Simulation summary

1. clean, 2×1-reconstructed (001) face of silicon, band of the C-B stretch of BH2 bonded to C and Si (mixed with the Si-C stretch of C bonded to B and three Si; one mode per cell) at the reacting site after the step BH3(g) → BH2* + H* (at the two atoms of one dimer (bare Si and bare C)), cell area 2.4 nm²: r2SCAN+rVV10 (remark: the product may have lower forms) harmonic wavenumber 1031 cm-1, harmonic wavenumber with D in place of H 1042 cm-1